DFT results

According to r2SCAN ΔSCF on r2SCAN+rVV10 geometries, a surface Ti atom (bonded to 4 O, and to 2 F of the adsorbate; 1.6 Å below the adsorbate-free surface's top heavy atom) beside reacted NF3 (split into NO (with O from the slab, with no bond to the surface) and 3 × F (on Ti)) on hydroxylated anatase TiO2(001), with 4.7 terminal OH per nm² (coverage 0.78 per nm²) (remark: its lab check passed, but had no case like this; the real surface's full reconstruction is left out; its calibration, in a metal, may not carry over; other products may be lower; less sure for a transition metal in a compound) has a Ti 2p3/2 core-level binding energy (CLBE, from the surface's pre-adsorption vacuum level, aligned to one measured peak) of 463.65 eV.
At the RPBE ΔSCF on r2SCAN+rVV10 geometries level, a surface Ti atom (bonded to 5 N, and to F of the adsorbate; 0.2 Å above the adsorbate-free surface's top heavy atom; one of 3 alike) beside reacted SF4 (split into FS (on Ti) and 3 × F (on Ti)) on TiN(100) (clean surface) (θ = 0.86 nm⁻²) (remark: its lab check passed, but had no case like this; its calibration, in a metal, may not carry over; other products may be lower) shows a Ti 2p3/2 binding energy (referenced to the Fermi level, calibrated to one measured line) of 455.64 eV.